DFT results

compound  space group  case  method  remark  result
O vacancy with 2 N in place of 2 O beside it near the interface of orthorhombic HfO2(100) on amorphous SiO2  -  0.3 Å into the orthorhombic HfO2 from interface 1  r2SCAN  one site in one model; one charge is only metastable; a lower electronic state wasn't relaxed; includes a wider rearrangement of the stack; the same calculation in HSE06 missed its lab check  position of the +4/+3 level above the valence-band top of orthorhombic HfO2 -0.15 eV
alpha-Al2O3  -  Tc(Al), charge +3, spin 1/2, about C1 symmetry, nucleus: Tc with 6 O at 1.76 to 1.97 Å, part of the defect and with the most spin  DD-PBE0 on HSE06 geometries  -  N↑ − N↓ in the atom's Voronoi cell 0.777 electrons
adsorbed Mg monomer at a type-B step (triangular microfacet) on Hf(0001)  -  -  transition-state theory on RPBE with PBEsol's prefactor  the same calculation in r2SCAN+rVV10 missed its lab check on barriers; the prefactor is assumed, and may be tenfold off  step-down rate per path via exchange with a step-edge atom at 25 °C 0.00057 s⁻¹; step-down rate per path via exchange with a step-edge atom at 100 °C 0.84 s⁻¹; step-down rate per path via exchange with a step-edge atom at 250 °C 3400 s⁻¹; step-down rate per path via exchange with a step-edge atom at 400 °C 340000 s⁻¹
gallium zinc oxide (amorphous, 5 Ga per 1 Zn)  -  Ga atom (with a share of the trapped electrons; neighbours O at 1.91, 1.91 and 1.92 Å; nearest metal Zn at 2.48 Å; 1.78 Å from the defect) at an O vacancy holding one H (charge -1; as H on metal; the missing O was bonded to 2 Ga and 2 Zn; nearest metals Zn at 1.6 Å, Ga at 1.8 Å, Ga at 2.1 Å, Zn at 2.2 Å and Ga at 3.2 Å)  r²SCAN ΔSCF  not checked against measurements; a learned potential made the glass; metals trap two of the electrons; without the cell's charged background, about 0.2 eV higher per unit of positive charge  Ga 2p XPS binding energy shift vs. the mean over Ga atoms in the defect-free film -0.95 eV
indium gallium oxide (amorphous, 1 In per 5 Ga)  -  Ga atom (bonded to 4 O at 1.82 to 1.87 Å), defect-free, quenched sample 7  r²SCAN with semicore states  such values missed their lab check; a learned potential made the glass  ⁷¹Ga quadrupole coupling C_Q (eQV_zz/h) -16.6 MHz
monoclinic WO3  P2_1/c  N(O), on the 4e site with 2 W neighbours at a mean 1.97 Å  r2SCAN  -  N_unpaired (q = +5) 0.0; N_unpaired (q = +4) 1; N_unpaired (q = -1) 0.0
amorphous multicomponent oxide with In, Ga and Zn cations in a mole ratio of 3:1:2  -  In atom (bonded to 6 O; 3.72 Å from the defect) at an O vacancy with one H 2.3 Å away (charge -1; as H on metal; the missing O was bonded to 3 In and 1 Ga; the metals nearest to the vacant site are Ga at 1.8 Å, In at 2.1 Å, In at 2.3 Å, In at 2.7 Å and Zn at 3.0 Å)  r2SCAN  not checked against measurements; a learned potential made the glass; the structure isn't a minimum in HSE06; it may ionize in a larger cell; metals trap two of the electrons, and in HSE06 such forms are almost never as stable as charge +1; without the cell's charged background, about 0.2 eV higher per unit of positive charge; with the core hole its sign may differ  initial-state In 1s core-level binding energy shift relative to the In average in the defect-free film -0.06 eV; initial-state contribution to the In 1s binding energy shift, referenced to the same atom with no defect present -0.07 eV
V_N + F near the Al2O3/Al0.25Ga0.75N(0001) interface  -  1.5 Å into the Al0.25Ga0.75N from interface 1, the Ga face, (0001), of Al0.25Ga0.75N against Al2O3  r2SCAN  one site in one model; not checked against measurements  F binding energy at fixed charge state q = 0 (free-atom reference, positive = bound) 5.53 eV
indium zinc oxide (amorphous, 1 In per 3 Zn)  -  O atom (bonded to 4 Zn; 2.67 Å from the defect) at interstitial H (charge -1; as a hydroxyl; nearest metals Zn at 2.4 Å, Zn at 2.7 Å, Zn at 2.7 Å, In at 2.8 Å and In at 2.9 Å)  HSE06 on r²SCAN geometries  such values missed their lab check; a learned potential made the glass; it may ionize in a larger cell; metals trap two of the electrons, and in HSE06 such forms are almost never as stable as charge +1; includes a lasting rearrangement of the glass  ¹⁷O quadrupolar coupling constant C_Q -1.94 MHz
4-layer stack of WSi2N4 in AbBcBbA BcCaCcB CaAbAaC BcCaCcB stacking  -  sites lettered from the bottom, anions in capitals  optB86b-vdW  not checked against measurements; this method probably binds layers somewhat too strongly  interlayer binding energy per van der Waals gap 27.57 meV/Å²
the gas-phase protolysis Ta(N(CH3)2)5 + H2O2 → Ta(N(CH3)2)4(OOH) + HN(CH3)2  -  -  r²SCAN-D4//ωB97X-D3(BJ)  the same calculation in ωB97M-V missed its lab check on activation energies; part of the path wasn't followed, so the barrier may be higher  singlet TS enthalpy relative to isolated reactants (T = 298 K) -49.9 kJ mol⁻¹
abstraction reaction SiCl(CH3)3 + Br → SiCl(CH2)(CH3)2 + HBr in the gas phase  -  -  ωB97M-V//ωB97X-D3(BJ)  this method missed its lab check on activation energies; the saddle lies below the separated products; a lower saddle may exist  enthalpy barrier at 298 K with respect to the free reactants on the doublet potential energy surface 59.1 kJ mol⁻¹
hexagonal Ti5Si3  P6_3/mcm  (O(i)–V(Ti)) defect complex, vacancy on the 4d Ti site  PBEsol + defect scattering theory  not checked against measurements; only the initial slope, as a whole at.% may add far less; only metastable, as the same atoms are lower as a pair  Δρ_0,avg/c in the dilute limit 115 μΩ cm per at.%
process HBr + Zn(OH)(TeH)(H2O)2 → ZnBr(OH)(H2O)2 + TeH2 in the aqueous phase  -  undissociated molecules at 1 mol/L in pure water, no explicit solvent  ωB97M-V/C-PCM//B3LYP-D4  checked against only a few measurements  Gibbs free energy of reaction at 25 °C -44.5 kJ mol⁻¹
2H-MoSe2 (P63/mmc) containing 2.0×10²¹ cm⁻³ substitutional S_Se defects (6.25% of Se sites)  -  bulk layered crystal, periodic array of neutral dopants, at the undoped r2SCAN+rVV10 lattice, no spin-orbit coupling  r²SCAN on r²SCAN+rVV10 geometries  not checked against measurements  host-core-aligned shift of the valence band maximum (VBM) with doping 0.014 eV; remaining spectral weight at the top of the valence band 99 %; projection of the VBM state onto S 2.4 %; doping-induced conduction band edge shift (aligned at the host cores) 0.013 eV; spectral weight retained by the conduction band edge 95 %; percentage contribution of sulfur to the conduction band minimum (CBM) 1.1 %
trisilylamine adsorbed on bare monoclinic HfO2(001)  -  coverage 0.95 per nm², reacted: split into Si3NH8 (on Hf and O) and H (on Hf), 1 Si-H bond opened  rev-vdW-DF2//r²SCAN+rVV10  not checked against measurements; the surface is metastable, as it has a lower form; other products may be lower  energy of reactive adsorption from the gas phase, negative for exothermic adsorption -2.20 eV
amorphous multicomponent oxide with In, Ga and Zn cations in a mole ratio of 4:1:1  -  O atom (bonded to 2 In and 1 Zn; 3.12 Å from the defect) at an O vacancy holding one H (charge +1; as H on metal; the missing O was bonded to 3 In and 1 Zn; nearest metals In at 2.2 Å, In at 2.3 Å, Zn at 2.5 Å, In at 2.6 Å and Ga at 3.3 Å)  HSE06 on r²SCAN geometries  such values missed their lab check; a learned potential made the glass  ¹⁷O quadrupolar coupling constant C_Q 5.65 MHz
amorphous multicomponent oxide with In, Ga and Zn cations in a mole ratio of 1:2:1  -  O atom (bonded to 2 Ga and 2 Zn; 3.75 Å from the defect) at interstitial H (charge +1; as a hydroxyl; nearest metals Zn at 2.4 Å, Ga at 2.5 Å, In at 2.7 Å, Zn at 2.8 Å and Zn at 2.9 Å)  LAK on r²SCAN geometries  such values missed their lab check; a learned potential made the glass  ¹⁷O quadrupolar coupling constant C_Q 3.12 MHz
SnS-type PbSnSSe monolayer in which Sn and Se sit on the upper side and Pb and S on the lower side  -  in a form with no polar shift, on its own relaxed lattice  r2SCAN  not checked against measurements  energy relative to the polar phase 9.83 meV per 4-atom cell
cubic Sc2O3  -  vacancy-assisted diffusion of substitutional La on Sc sites, path: the lowest for long-range travel, charge -3  r2SCAN  a rival form or path lies close; not checked against measurements  migration energy E_m at ΔV/V_0 = -1.5% (hydrostatic) 2.671 eV; migration energy E_m at ΔV/V_0 = +1.5% (hydrostatic) 2.803 eV; lowest migration barrier over all orientations under -2% biaxial strain in the (001) plane 2.677 eV; E_m under [110] uniaxial stress at -1% strain (most favourable orientation) 2.771 eV; E_m under [110] uniaxial stress at +1% strain (most favourable orientation) 2.716 eV
3C-SiC  F-43m  Cu(Si), charge -1, 2 unpaired electrons, no free-carrier scattering, 1e20 defects/cm³  PBEsol (partly with r²SCAN force constants) + T-matrix and Boltzmann transport  the same calculation in r2SCAN missed its lab check on dopants that give free carriers; leaves out scattering by the defect's spin or reorientation; may not be converged in the phonon mesh; rough, as its electronic state depends on the k-points; sensitive to a small gap between the defect's levels  lattice thermal conductivity κ_L at 300 K in the mass-only approximation for defect scattering 275 W m⁻¹ K⁻¹
a-InGaZnO4  -  Ga atom (bonded to 4 O; 3.51 Å from the defect) at an O vacancy with one H 4.2 Å away (charge -1; as H on metal; the missing O was bonded to 2 In, 1 Ga and 1 Zn; the metals nearest to the vacant site are In at 1.6 Å, In at 2.0 Å, Zn at 2.2 Å, Ga at 3.3 Å and Ga at 3.4 Å)  r2SCAN  such values missed their lab check; a learned potential made the glass; metals trap two of the electrons, and in HSE06 such forms are almost never as stable as charge +1  ⁷¹Ga quadrupole coupling C_Q (eQV_zz/h) -10.8 MHz; quadrupolar asymmetry parameter η_Q 0.84
(0001) surface of GaN, three quarters of its topmost gallium atoms capped by OH and the remainder by H2O, following adsorption of 5.7 HCl per square nanometer  -  reaction HCl(g) → HCl(surface, split or whole), 1.05 nm² cell  rev-vdW-DF2//r²SCAN+rVV10  not checked against measurements; a rebuilt layer, which a real surface needn't reach; the polar slab has an unscreened field; the starting surface has a lower form  incremental reaction energy, averaged from 3.8 per nm² up to this coverage -0.86 eV
Al2SbAs  P-4m2  interstitial N, an ordered alloy  r²SCAN+rVV10 with HSE06 band edges  a lower state may be missing; spin-orbit coupling matters here, and is left out  trap level E_t − E_v (0/+1) 0.35 eV; trap depth E_c − E_t (0/+1) 0.98 eV; trap level E_t − E_v (-2/0) 0.93 eV; trap depth E_c − E_t (-2/0) 0.40 eV
otherwise H-terminated Si(110)  -  reaction Ge2H5* + H* → GeH2* + GeH4(g) (elimination from an adsorbed fragment; the group's GeH3 leaves with the other site's H, and its Ge atom bonds to that site) at two bonded surface atoms (Ge-Ge2H5 and Ge-H), 1.25 nm² cell  r²SCAN+rVV10  -  zero-point correction to the reaction energy to the separated products -0.05 eV
In impurity at the Σ5 (310)[001] symmetric tilt grain boundary in face-centered cubic Ir  -  one solute atom per 0.94 nm²  PBEsol  only its sign in r2SCAN was checked against measurements  solute-induced change in the work of separation per solute atom in the Rice-Wang model, lowest-energy site on either fracture surface (negative = embrittling) -1.65 eV
hydrogen-terminated silicon (100)-(2×1) with singly capped dimer atoms and 5.1 × 10¹⁴ cm⁻² of bromine in place of hydrogen  -  recoil ejection of SiBr from the surface, kick along the outward normal to the group SiBr as a whole, which has 3 Si-Si bonds to the surface and whose Si lies 2.08 Å below the highest atom, 1.18 nm² cell at 0 K, one trajectory after a recoil of 17.54 eV  r²SCAN molecular dynamics  -  potential energy gain after 76.58 fs 8.44 eV; potential energy gain after 89.65 fs 9.00 eV; potential energy gain after 102.85 fs 9.09 eV
HCOOH* + Br* → HCOO* + HBr* on Mo(321) (6.3 Br/nm² precoverage)  -  1.11 nm² cell  harmonic transition-state theory on rev-vdW-DF2  this method missed its lab check on clean surfaces' barriers; the layer rearranges into a higher form than its reference, and a lower one may exist  common logarithm of the rate constant of the forward reaction in s⁻¹ per site, at 200 °C and unit coverages 1.7; common logarithm of the rate constant of the forward reaction in s⁻¹ per site, at 300 °C and unit coverages 3.8; common logarithm of the rate constant of the forward reaction in s⁻¹ per site, at 400 °C and unit coverages 5.2; log10 of the reverse rate constant in s⁻¹ at 300 °C, per site at unit coverages 9.6
polar orthorhombic (Pca21) Hf0.5Zr0.5O2 with Sc on 12.5% of the cation sites and Mo on 6.25% of the cation sites  -  stress-free, one quasi-random Hf13Zr13Sc4Mo2O64 cell, single domain, axis 1 the long one and 3 along the polarization as counted from fluorite  r²SCAN+rVV10  not checked against measurements  33 component of the piezoelectric strain tensor d -2.8 pm/V; 31 component of the piezoelectric strain tensor d -5.7 pm/V; 32 component of the piezoelectric strain tensor d -2.6 pm/V; 15 component of the piezoelectric strain tensor d -5.5 pm/V; 24 component of the piezoelectric strain tensor d 7.6 pm/V; effective piezoelectric coefficient d33,f of a clamped film along c -4.93 pm/V
AlH(CH3)2 on Al/Rh-terminated RhAl(110) in the presence of preadsorbed rhodium (15.8 × 10¹⁴ atoms/cm²)  -  1.01 nm² cell  r²SCAN+rVV10//rev-vdW-DF2  the same calculation in rev-vdW-DF2 missed its lab check on clean surfaces; a bond is so stretched that an adsorbate may be little more than its pieces; a pose with a barely broken bond is lower; an adsorbed state may be short-lived; it may split as it lands  E_ads (negative if bound) -3.59 eV; change in adsorbate binding energy from the clean surface (positive = weakened, negative = strengthened) -0.88 eV
indium gallium oxide (amorphous, 3 In per 1 Ga)  -  O atom (bonded to 3 In and 1 Ga; 4.00 Å from the defect) at interstitial H (charge +1; as a hydroxyl; nearest metals In at 2.6 Å, Ga at 2.6 Å, Ga at 2.7 Å, In at 2.9 Å and In at 2.9 Å)  HSE06 on r²SCAN geometries  such values missed their lab check; a learned potential made the glass  ¹⁷O quadrupolar coupling constant C_Q 1.62 MHz
Nb/RuAl(110) (single adatom, bare surface)  -  -  rev-vdW-DF2  -  shortest distance to an Ru atom at the transition state of the lowest-barrier hop 2.22 Å; z_TS − z_top(clean) for the lowest-barrier hop 1.77 Å; Bader partial charge at the lowest-barrier hop's transition state 0.31 e; adatom spin moment magnitude (Hirshfeld) at the lowest-barrier hopping saddle point 0.00 μB